| crystal | space group | case | method | result | lab value |
|---|---|---|---|---|---|
| MnRhSb | F-43m | - | DFT-r2SCAN | shear modulus G 36 GPa; Young's modulus E 100 GPa | - |
| Cu16SiB15PSe31 | P1, no. 1 | - | r²SCANh | mean atomic volume 17.0 A^3/atom | - |
| KPb5ScO12 | C2/m, no. 12 | - | DFT-r2SCAN | mean atomic volume 16.0 A^3/atom | - |
| α-FeSi2 | - | - | DFT-r2SCAN | shear modulus G 140 GPa; Young's modulus E 340 GPa | FeSi2 (Cmce): Young's modulus = 205 GPa |
| Zr2CO | P63mc | (10-11) surface | DFT-r2SCAN | E_surf 2.05 J/m² | - |
| LiBa4Ni | F-43m, no. 216 | - | DFT-r2SCAN | crystallographic density D_x 3.99 g/cc; cohesive energy E_c 2.34 eV atom⁻¹; density of states at the Fermi level 0.54 per eV per atom | - |
| Cs2Pt4Ge3Si | Cmcm, no. 63 | - | DFT-r2SCAN | mean atomic volume 26.2 A^3/atom | - |
| Sn3MoTe3O2F16 | C2 | - | r²SCAN+rVV10 | calculated VBM–CBM gap 2.26 eV | - |